compound & symmetry & theory & plasma frequency [eV] & rms Fermi velocity [×10⁵ m/s] & resistivity times mean free path [×10⁻¹⁶ Ω m²] & lowest plasma frequency [eV] & highest plasma frequency [eV] & resistivity times mean free path along best axis [×10⁻¹⁶ Ω m²] \\
\hline
Cu₈Rb₃Se₆ & C2/m, no. 12 & r2SCAN & 1.48 & 2.34 & 55.1 & 0.45 & 2.14 & 28.9 \\
AlFe₂Ni₅ & I4/mmm, no. 139 & r2SCAN & 5.04 & 4.16 & 9.68 & 4.64 & 5.23 & 8.54 \\